DD-PBE0 gives V_O in a-In-Ga-Zn-O (In:Ga:Zn = 1:1:2) (number of atoms: 162, sample index: 4, Fermi level: CBM, reference: ½O$_{2}$) (remark: a learned potential made the glass; not checked against measurements; corrected for the glass's own relaxation) a combined formation (lowest) and long-range migration energy, E$_{f}$ + E$_{b}$, in the +2 charge state of 4.51 eV.
HSE06 gives H_i in a-In-Zn-O (In:Zn = 2:1) (number of atoms: 168, sample index: 6, Fermi level: CBM, reference: ½H$_{2}$) (remark: a learned potential made the glass; the activation energy is too high, to judge by measurements) a combined formation (lowest) and long-range migration energy, E$_{f}$ + E$_{b}$, in the +1 charge state of -0.19 eV.
DD-PBE0 predicts that V_O in a-In-Ga-Zn-O (In:Ga:Zn = 4:1:1) (number of atoms: 174, sample index: 6, Fermi level: CBM, reference: ½O$_{2}$) (remark: a learned potential made the glass; not checked against measurements) has a combined formation (lowest) and long-range migration energy, E$_{f}$ + E$_{b}$, in the +2 charge state of 3.21 eV.
HISS gives amorphous In$_{2}$O$_{3}$ with an O vacancy (number of atoms: 180, sample index: 4, Fermi level: CBM, reference: ½O$_{2}$) (remark: a learned potential made the glass; not checked against measurements; the highest saddle's energy is only estimated) a combined formation (lowest) and long-range migration energy, E$_{f}$ + E$_{b}$, in the +2 charge state of 3.05 eV.